DFT results

| crystal | symmetry | functional | volume [Å³/atom] |
|---|---|---|---|
| ZrTi4Co | P4/mmm, No. 123 | DFT-PBEsol | 16 |
| Fe13Ir3 | P4/mmm, No. 123 | DFT-PBEsol | 12 |